With DD-r²SCAN, we obtain for carbon incorporated on the oxygen sublattice (C(O)) in baddeleyite-type HfO2 (on O bonded to 4 Hf at 2.20 Å on average, magnetization 1 μB per cell at charge -1 and 0 μB per cell at charge -2) (remark: one charge is never the lowest (negative U); the host also self-traps holes; from an extrapolated curve; such barriers missed their lab check, and real ones can be far lower) a classical capture barrier from the configuration-coordinate curves (hole capture at charge -2) of 1.83 eV.
Calculations on mercury incorporated on the zirconium sublattice (Hg(Zr)) in monoclinic ZrO2 (P21/c, monoclinic) (M_tot = 0 μ_B at q = 0, M_tot = 1 μ_B at q = -1, metastable state at q = -1) with HSE06 (remark: one charge is never the lowest (negative U); the host also self-traps holes; such barriers missed their lab check, and real ones can be far lower) yield a classical capture barrier from the configuration-coordinate curves (hole capture at charge -1) of 1.56 eV and a Marcus capture barrier (hole capture at charge -1) of 1.36 eV.